DFT results

Calculations on a (10-1) slab of CdZr(AsO4)2 (space group No. 12) (against: Si) with band alignment (HSE06, as a correction to r2SCAN+rVV10) (remark: about 1.4 eV less on a face of like energy) yield a HSE06 hole injection barrier from silicon at the most stable surface of 3.04 eV.

Calculations on a (11-2) slab of Ho5V2O12 (space group No. 12) with band alignment (HSE06, as a correction to r2SCAN+rVV10) (remark: about 0.3 eV less on a face of like energy; the crystal distorts in a learned potential; 4f levels left out) yield a HSE06 hole injection barrier from silicon at the most stable surface of 0.77 eV.